We ran HSE06 on r2SCAN geometries on an In atom (neighbours O at 2.10, 2.13, 2.15, 2.20 and 2.33 Å; nearest metal Ga at 3.14 Å; 2.56 Å from the defect) at an O vacancy (charge +1; the missing O was bonded to 2 In and 1 Ga; nearest metals Ga at 1.6 Å, In at 2.5 Å, In at 2.6 Å, Zn at 2.9 Å and Ga at 2.9 Å) in amorphous InGaZnO_x (In/Ga/Zn molar ratio 2/3/1) (remark: a learned potential made the glass; this form is never the stable one in HSE06) and found that its net s spin on the atom (in its PAW sphere) is 0.024 electrons, its net p spin on the atom (in its PAW sphere) is 0.021 electrons and its net d spin on the atom (in its PAW sphere) is 0.010 electrons.